First-principles data

When Cl substituting for Co at the Σ5 (310)[001] symmetric tilt grain boundary in fluorite CoSi2 (one solute atom per 0.89 nm²) is calculated with r2SCAN (remark: not checked against measurements), the solute binding energy at the most stable site relative to a substitutional site in bulk CoSi₂, negative if bound is -0.75 eV.